{"compound": "N on O's site in amorphous InGaZnO4 of low density (4.75 g/cm³)", "system": "at an O site originally bonded to In at 2.11 Å, In at 2.14 Å, In at 2.26 Å", "method": "HSE06 (relaxed in HSE06)", "remark": "a learned potential made the glass; not checked against measurements, and a related check on crystals missed; one site in one model", "effective correlation energy U_eff [eV]": 0.36}
{"compound": "N on O's site in amorphous Ga-Zn oxide (Ga:Zn = 2:1)", "system": "at an O site originally bonded to Ga at 1.87 Å, Ga at 1.90 Å, Ga at 1.94 Å", "method": "HSE06 (relaxed in HSE06)", "remark": "a learned potential made the glass; not checked against measurements, and a related check on crystals missed; one site in one model", "effective correlation energy U_eff [eV]": 0.47}
{"compound": "H at an interstitial site near the interface between (001)-oriented silicon and its SiO2 overlayer in model 2", "system": "bonded to 2 Si (charge +1) or 1 Si (charge -1), 0.1 Å into Si from interface 2", "method": "hybrid DFT (HSE06)", "remark": "one site in one model; includes a wider rearrangement of the stack; its depth differs with its charge; this method missed its lab check", "effective U for charge state 0 [eV]": 0.10}
{"compound": "N on O's site in amorphous In-Ga oxide (In:Ga = 1:5)", "system": "at an O site originally bonded to Ga at 1.84 Å, Ga at 1.90 Å, Ga at 1.98 Å", "method": "HSE06 (relaxed in HSE06)", "remark": "a learned potential made the glass; not checked against measurements, and a related check on crystals missed; one site in one model; includes a lasting rearrangement of the glass", "effective correlation energy U_eff [eV]": -0.33}